Simulation summary

Calculations on the neutral point defect V_Zr (site 2 of 3) in RuZr5 (P4/mmm) (24-atom supercell) with r2SCAN-L yield a DOS within ~0.4 eV of EF of 1.177 states/eV per atom. Calculations on the point defect Zn_Ta in cubic perovskite KO3Ta (substituted fraction x = 1/8) with DFT (PBEsol) yield a ΔE_sub of 11.10 eV. Calculations on the point defect Br_Te in Cs2LiNaTe2 (P-4m2) (substituted fraction x = 1/8) with SOGGA yield a ΔE_sub of 0.27 eV. Calculations on the neutral point defect Vac_C (next to 3 Nb and 3 V) in C2N3Nb3V2 (P3m1) (40-atom supercell) with SCAN+rVV10 yield a DOS within ~0.4 eV of EF of 0.458 states/eV per atom. Calculations on FeGaRhRu(110) surface (F-43m) (4.2 Å slab) with HSE06 hybrid DFT yield a DOS within ~0.2 eV of EF of 0.338 states/eV per atom, a degree of spin polarisation around EF of -30.95 % and a largest local magnetic moment (spin contribution) of 3.520 μ_B. With r2SCAN meta-GGA, we obtain for the point defect Mn_Mo (site 2 of 3) in Mo6NbTi (P4/mmm) (substituted fraction x = 1/24) a lattice parameter along the a axis of 4.463 Å, a c-axis length of 6.307 Å, a ⟨dNN⟩ (dopant site, 8-fold coordination) of 2.696 Å and a volumetric strain based on volume per atom of -0.994 %. With r2SCAN meta-GGA, we obtain for the point defect Bi_Pt (site 4 of 4) in a sheet of Pt4S3Se5 (doped with 25% bismuth) (remark: doubtful) a vacuum work function of 5.27 eV. Calculations on Sc2Zn(100) surface (Pnma) (9.2 Å slab) with DFT (PBEsol) yield a surface energy per unit area of 1.60 J/m2. With optB86b-vdW, we obtain for C2Si7Sn (Cm) a DOS within ~0.4 eV of EF of 0.060 states/eV per atom. With DFT (PBEsol), we obtain for Ac2Cu2O5 (C2/m) (remark: without LO-TO splitting) a highest-frequency Γ mode without LO–TO splitting of 626 cm^-1. With HSE06 hybrid DFT, we obtain for a (100) thin film of EuFSbZn (approximately 8 Å thick) a largest local magnetic moment (spin contribution) of 6.855 μ_B. With Stillinger-Weber (force field), we obtain for Hg3STe2 (Cmc21) a cell volume per atom of 30.5 Å^3/atom. With LAK, we obtain for the neutral point defect Bi_i in BiBr6Li2Na (R3) (40-site supercell, all Δμ = 0 relative to the elemental phases) (remark: doubtful: it includes the strain energy of another functional's geometry) an E_f of 2.54 eV. Calculations on IrSiTe(001) surface (P21/c) (8.7 Å slab) with LAK (remark: doubtful: it includes the strain energy of another functional's geometry) yield a surface energy per unit area of 0.93 J/m2. Calculations on Br4Cl2MnTl2 (I4/mmm) with PET-OMat-S (machine-learned potential) (remark: doubtful: the cell and its end members may not have kept one structure) yield a mixing energy relative to Tl2MnBr6 and Tl2MnCl6 in the Fm-3m structure of -1.314 meV/atom. With BLYP, we obtain for Ir4NiY5 (P4/mmm) (remark: doubtful: it includes the strain energy of another functional's geometry) an E_form of -0.88 eV per atom. Calculations on the point defect Ta_Sb in famatinite Cu3S4Sb (substituted fraction x = 1/4) with r2SCAN meta-GGA yield a lattice parameter along the a axis of 5.362 Å, a c-axis length of 10.68 Å, a ⟨dNN⟩ (dopant site, 4-fold coordination) of 2.311 Å and a volumetric strain based on volume per atom of -0.930 %. Calculations on a freestanding sheet of Co3IrTe8 (C2/m) (2 ML) with HSE06 hybrid DFT yield a DOS within ~0.2 eV of EF of 0.308 states/eV per atom. With r2SCAN meta-GGA, we obtain for the point defect O_N in antiferroelectric CNNa (substituted fraction x = 1/16) a net spin magnetization integrated over the cell of 1 μ_B and a largest local magnetic moment (spin contribution) of 0.203 μ_B. With DFT (PBEsol), we obtain for PdZn5(110) surface (Amm2) (7.0 Å slab) a DOS within ~0.2 eV of EF of 0.361 states/eV per atom. With SevenNet-0 (machine-learned potential), we obtain for Sc6Al2O (Fm-3m) an E_form of -0.99 eV per atom. With r2SCAN+D3(BJ)+SOC, we obtain for Hf2Mg3N6Ti(100) surface (C2/m) (13.2 Å slab) (remark: doubtful: it includes the strain energy of another functional's geometry) a surface energy per unit area of 1.56 J/m2. With r2SCAN+D3(BJ)-ATM, we obtain for Cl substituting for Br in Ba3InSe4Br (Fmmm) (1 in 4) a ΔE_sub of -0.39 eV. With r2SCAN meta-GGA, we obtain for MoN3Y(001) surface (C2/c) (11.5 Å slab) an electron affinity (EA) of 4.10 eV.